DFT results

GeSe, two-dimensional structure
functional: PBEsol
mean 2D Young's modulus: 47.12 N/m

GaTe, two-dimensional structure
functional: PET-OMat-S+D3(BJ) (machine-learned potential)
mean 2D Young's modulus: 57.40 N/m

CoClBr, two-dimensional structure
functional: PBEsol
mean 2D Young's modulus: 20.76 N/m
largest single-site spin moment (m_max): 2.425 μB

Al6TeSe3S2, two-dimensional structure
functional: PET-OMat-S+D3(BJ) (machine-learned potential)
mean 2D Young's modulus: 70.46 N/m

MoSeTe, two-dimensional structure
functional: Stillinger-Weber (force field)
mean 2D Young's modulus: 88.78 N/m

CrOBr, sheet
functional: PBEsol
mean 2D Young's modulus: 129.7 N/m
largest single-site spin moment (m_max): 2.377 μB

WMoTe4, two-dimensional structure
functional: Stillinger-Weber (force field)
mean 2D Young's modulus: 82.13 N/m

ZrS2, two-dimensional structure
functional: optB88-vdW
mean 2D Young's modulus: 75.05 N/m